DFT results

the gas-phase reaction RhHI2 → RhI + HI was studied in transition-state theory on ωB97M(2)//PBE0-D3(BJ) (remark: not checked against measurements; the saddle lies below the separated products; a ground state's spin is unsure; spin-orbit coupling is treated only roughly; the program warned about an electronic state; the products need a change of spin), where its log10 of the high-pressure rate constant in s⁻¹ (200 °C) equals -2.6, its log10 of the high-pressure rate constant in s⁻¹ (300 °C) equals 0.7 and its log10 of the high-pressure rate constant in s⁻¹ (400 °C) equals 3.0.

Within transition-state theory on CCSD(T)//PBE0-D3(BJ), the gas-phase reaction SnH3(NHtBu) → SnH2 + tBuNH2 (remark: not checked against measurements) is found to have a log10 of the high-pressure rate constant in s⁻¹ (200 °C) of -8.0, a log10 of the high-pressure rate constant in s⁻¹ (300 °C) of -4.3 and a log10 of the high-pressure rate constant in s⁻¹ (400 °C) of -1.7.

Within transition-state theory on ωB97M-V//PBE0-D3(BJ), the gas-phase reaction ZrCl3(NHtBu) → ZrCl3(NH2) + Me2C=CH2 (remark: not checked against measurements) is found to have a log10 of the high-pressure rate constant in s⁻¹ (200 °C) of -14.3, a log10 of the high-pressure rate constant in s⁻¹ (300 °C) of -9.2 and a log10 of the high-pressure rate constant in s⁻¹ (400 °C) of -5.7.

Within transition-state theory on ωB97M(2)//PBE0-D3(BJ), the gas-phase reaction GaH2(iPr) → GaH3 + propene (remark: not checked against measurements) is found to have a log10 of the high-pressure rate constant in s⁻¹ (200 °C) of -2.5, a log10 of the high-pressure rate constant in s⁻¹ (300 °C) of 0.2 and a log10 of the high-pressure rate constant in s⁻¹ (400 °C) of 2.1.